DFT results

crystal	symmetry	method	ΔE_f [eV atom⁻¹]
Pt3B2	R-3c, No. 167	r2SCAN	-0.25
YAuBi2	P4/nmm, No. 129	PBEsol	-0.57